Simulation summary

Formula; System; Functional; Remark; Result
α-cristobalite SiO2(101) slab terminated with NH2 at 4.9 groups/nm²; aniline adsorbed, A = 1.63 nm² per cell; transition-state theory on HSE06-D3(BJ)//r2SCAN+rVV10; "not checked against measurements; the slab has a lower form; the surface is metastable, as it has a lower form"; "activation energy for molecular desorption from the Arrhenius equation at 250 °C 0.66 eV; log10 k_des (k_des in s⁻¹) for desorption of the intact molecule at 150 °C 9.0; log10 k_des (k_des in s⁻¹) for desorption of the intact molecule at 250 °C 10.6; log10 k_des (k_des in s⁻¹) for desorption of the intact molecule at 350 °C 11.6; log10 k_des (k_des in s⁻¹) for desorption of the intact molecule at 450 °C 12.3"
amorphous Si3N4 with 4.3 NH2 and 4.3 NH per nm²; "RuO4 adsorbed on a full inhibitor layer of benzenethiol (bound by PhSH + NH2* → C6H5S* + NH3; 3.4 per nm²), less one molecule per cell,, 1.16 nm² cell"; transition-state theory on HSE06-D3(BJ)//r2SCAN+rVV10; "not checked against measurements; one patch of a glass that a learned potential made; the slab has a lower form; with estimated vibrations"; "activation energy for molecular desorption from the Arrhenius equation at 250 °C 0.44 eV; log10 k_des (k_des in s⁻¹) for desorption of the intact molecule at 150 °C 10.2; log10 k_des (k_des in s⁻¹) for desorption of the intact molecule at 250 °C 11.2; log10 k_des (k_des in s⁻¹) for desorption of the intact molecule at 350 °C 11.9"
clean Ru(0001); "methoxo(methyl)bis(methylcyclopentadienyl)hafnium adsorbed on a full inhibitor layer of aniline (bound by aniline → C6H6N* + ½ H2; 1.9 per nm²), A = 1.57 nm² per cell"; transition-state theory on r2SCAN+rVV10; "not checked against measurements; with estimated vibrations"; "activation energy for molecular desorption from the Arrhenius equation at 250 °C 1.00 eV; lg(A/s⁻¹) for desorption of the undissociated molecule, T = 250 °C 18.8; log10 k_des (k_des in s⁻¹) for desorption of the intact molecule at 150 °C 6.8; log10 k_des (k_des in s⁻¹) for desorption of the intact molecule at 250 °C 9.1; log10 k_des (k_des in s⁻¹) for desorption of the intact molecule at 350 °C 10.7"
hydroxylated monoclinic ZrO2(-111), with 4.5 bridging OH per nm²; "MoO2Cl2 adsorbed on a full inhibitor layer of butanal (bound by butanal + H* → C4H9O*; 3.0 per nm²), 1.33 nm² cell"; transition-state theory on HSE06-D3(BJ)//r2SCAN+rVV10; "not checked against measurements; it binds more strongly between the inhibitors; rates may be too high at low temperature; with estimated vibrations"; "activation energy for molecular desorption from the Arrhenius equation at 400 °C 1.43 eV; log10 k_des (k_des in s⁻¹) for desorption of the intact molecule at 250 °C 4.8; log10 k_des (k_des in s⁻¹) for desorption of the intact molecule at 400 °C 7.9; log10 k_des (k_des in s⁻¹) for desorption of the intact molecule at 550 °C 9.8"